Computed values

When MnPtNi2 (space group P4/mmm) (at 2.5 GPa) is calculated with BEEF-vdW, the net magnetization is 1.26 μB/atom. When gamma-CuTi-type TiAg is calculated with PET-MAD-S 1.6 (machine-learned potential), the Voigt–Reuss–Hill shear modulus is 37.78 GPa, the Hill-averaged Young's modulus is 101.6 GPa, the elastic stiffness constant C11 is 173.2 GPa, the elastic stiffness constant C12 is 52.68 GPa, the elastic stiffness constant C13 is 102.1 GPa and the elastic stiffness constant C33 is 121.5 GPa.